{"compound": "GeI2", "system": "two-dimensional structure", "method": "GGA-PBE", "ionization energy [eV]": 6.0}
{"compound": "WSSe", "system": "sheet", "method": "HSE", "remark": "doubtful", "ionization energy [eV]": 6.2}